First-principles data

formula	case	functional	remark	result
clean Ta(110)	reaction RuCp2 → Ru(C5H5)* + C5H5* (dissociative adsorption), A = 1.23 nm² per surface cell	r2SCAN+rVV10	this method missed its lab check on barriers; a higher saddle may lie on the way; the saddle covers only a later part of the step; the saddle covers only part of the step	reverse barrier 1.60 eV
amorphous SnO2	one triplet O2 molecule, at one cell's bottleneck, in a ring of 5 Sn and 5 O atoms, centred 1.64 Å from the nearest atom of the undisturbed glass, closest contact O to O 2.04 Å	rev-vdW-DF2 on r2SCAN+rVV10 geometries	not checked against measurements; a learned potential made the glass; the search can miss sites where the gas takes an electron or reacts; the gas is partly an ion, which semilocal DFT favours; some of the gas's spin passes to the glass; a lower path may be missing	barrier to permeation (highest point of the easiest path through the glass, relative to the free gas) 3.69 eV; barrier to diffusion (highest point of the easiest path through the glass, relative to the lowest site) 2.31 eV
Ti-O bond breaking by OH⁻(aq) in TiO₂ modeled as a Ti(OH)₂F-OTi(OH)₃ cluster	3 extra explicit H2O, [etchant] = 1 M, hydrolysis pathway	ωB97M-V/SMD//B3LYP-D4	this method missed its lab check; the change with temperature is unreliable; the metal has fewer neighbors than in many solids, so may react far more easily than its film; the metal may hold too few waters; ωB97M-V's barriers on metals are below measured ones; forms with a further bridge, which can be much lower, were left out	Gibbs energy barrier at 80 °C (largest rise from the reactants or any minimum reached first) 36.8 kJ/mol; log10 of the Eyring rate per bond in s⁻¹ (80 °C, 1 mol/L of etchant) 7.4
gaseous Pt(NH2)(acac)⁺	doublet, cation of: (acetylacetonato)(amido)platinum	ωB97X-D3(BJ)	-	zero-point energy 3.815 eV